## Y4SnSbS2 (P2/m)
HSE06 results
K_0: 71 GPa

## HfSi5N8 (F-43m)
PBEsol results
K_0: 275 GPa

## Pb4GeS2Se3 (R-3m)
PET-OMat-S (machine-learned potential) results
K_0: 48 GPa

## cubic CsSnCl3
PBEsol results
K_0: 26 GPa